First-principles data

MnAl6 [Cmcm], -0.75% uniaxial strain along [001]
functional: DFT (LDA)
DOS within ~0.4 eV of E_F: 0.336 states/eV per atom